{"compound": "BeZnSn2As4", "space_group": "I-42m, tetragonal", "method": "MACE-MPA-0 (machine-learned potential)", "remark": "without LO-TO splitting", "highest phonon wavenumber at q = 0 (without LO–TO splitting) [1/cm]": 485}
{"compound": "BaCrNiAs2", "space_group": "I-4m2, tetragonal", "system": "under 16 GPa", "method": "LAK", "remark": "doubtful", "average DOS within approximately ±0.2 eV of the Fermi level [states/eV per atom]": 0.253, "spin polarization near E_F [%]": 88.48, "largest local spin magnetic moment μ_spin [μB]": 2.774}